Simulation summary

CuMg14NiO16 [P4/mmm]; r2SCAN+U shifted to the HSE06 gap; threshold energy for direct absorption of 1 per micrometer: 3.10 eV; computed onset–gap separation (E_onset − E_gap): 0.08 eV; threshold energy for direct absorption of 10 per micrometer: 3.10 eV; α_dir(589 nm): 0.00 per μm; ideal solar cell efficiency η (thickness L = 0.5 μm, direct absorption): 1.9 %
C7H6AgNO2 [Pna21]; r2SCAN+rVV10 shifted to the HSE06 gap; threshold energy for direct absorption of 1 per micrometer: 3.86 eV; computed onset–gap separation (E_onset − E_gap): 0.18 eV; threshold energy for direct absorption of 10 per micrometer: 4.01 eV; α_dir(589 nm): 0.00 per μm; ideal solar cell efficiency η (thickness L = 0.5 μm, direct absorption): 0.3 %
RbSi3BO8 [C2]; r2SCAN shifted to the HSE06 gap; threshold energy for direct absorption of 1 per micrometer: 8.31 eV; computed onset–gap separation (E_onset − E_gap): 1.27 eV; threshold energy for direct absorption of 10 per micrometer: 9.23 eV; α_dir(589 nm): 0.00 per μm; ideal solar cell efficiency η (thickness L = 0.5 μm, direct absorption): 0.0 %
C10H18 [P21/c]; r2SCAN+rVV10 shifted to the HSE06 gap; threshold energy for direct absorption of 1 per micrometer: 6.10 eV; computed onset–gap separation (E_onset − E_gap): 0.21 eV; threshold energy for direct absorption of 10 per micrometer: 6.11 eV; α_dir(589 nm): 0.00 per μm; ideal solar cell efficiency η (thickness L = 0.5 μm, direct absorption): 0.0 %
NASICON-type MnTi4(PO4)6; r2SCAN+U shifted to the HSE06 gap; threshold energy for direct absorption of 1 per micrometer: 4.28 eV; computed onset–gap separation (E_onset − E_gap): 0.17 eV; threshold energy for direct absorption of 10 per micrometer: 4.52 eV; α_dir(589 nm): 0.00 per μm; ideal solar cell efficiency η (thickness L = 0.5 μm, direct absorption): 0.0 %
CaBiO2Br [P21/m]; r2SCAN shifted to the HSE06 gap; threshold energy for direct absorption of 1 per micrometer: 4.88 eV; computed onset–gap separation (E_onset − E_gap): 0.36 eV; threshold energy for direct absorption of 10 per micrometer: 5.13 eV; α_dir(589 nm): 0.00 per μm; ideal solar cell efficiency η (thickness L = 0.5 μm, direct absorption): 0.0 %
Y2MoO3(SeO3)3 [P-1]; r2SCAN shifted to the HSE06 gap; threshold energy for direct absorption of 1 per micrometer: 4.25 eV; computed onset–gap separation (E_onset − E_gap): 0.06 eV; threshold energy for direct absorption of 10 per micrometer: 4.42 eV; α_dir(589 nm): 0.00 per μm; ideal solar cell efficiency η (thickness L = 0.5 μm, direct absorption): 0.0 %
Cs2RbEuF6 [P21/c]; r2SCAN shifted to the HSE06 gap; threshold energy for direct absorption of 1 per micrometer: 7.25 eV; computed onset–gap separation (E_onset − E_gap): 1.97 eV; threshold energy for direct absorption of 10 per micrometer: 8.26 eV; α_dir(589 nm): 0.00 per μm; ideal solar cell efficiency η (thickness L = 0.5 μm, direct absorption): 0.0 %
Li4CuAl3O8 [R-3m]; r2SCAN shifted to the HSE06 gap; threshold energy for direct absorption of 1 per micrometer: 2.94 eV; computed onset–gap separation (E_onset − E_gap): 0.28 eV; threshold energy for direct absorption of 10 per micrometer: 3.03 eV; α_dir(589 nm): 0.00 per μm; ideal solar cell efficiency η (thickness L = 0.5 μm, direct absorption): 5.2 %
Rb2NaI3 [Immm]; r2SCAN shifted to the HSE06 gap+SOC; threshold energy for direct absorption of 1 per micrometer: 4.41 eV; computed onset–gap separation (E_onset − E_gap): 0.06 eV; threshold energy for direct absorption of 10 per micrometer: 5.57 eV; α_dir(589 nm): 0.00 per μm; ideal solar cell efficiency η (thickness L = 0.5 μm, direct absorption): 0.0 %
olivine-type Mg2GeS4; r2SCAN shifted to the HSE06 gap; threshold energy for direct absorption of 1 per micrometer: 3.96 eV; computed onset–gap separation (E_onset − E_gap): 0.46 eV; threshold energy for direct absorption of 10 per micrometer: 4.33 eV; α_dir(589 nm): 0.00 per μm; ideal solar cell efficiency η (thickness L = 0.5 μm, direct absorption): 0.1 %
Sr3B2S6 [C2/m]; r2SCAN shifted to the HSE06 gap; threshold energy for direct absorption of 1 per micrometer: 3.28 eV; computed onset–gap separation (E_onset − E_gap): 0.27 eV; threshold energy for direct absorption of 10 per micrometer: 4.04 eV; α_dir(589 nm): 0.00 per μm; ideal solar cell efficiency η (thickness L = 0.5 μm, direct absorption): 2.0 %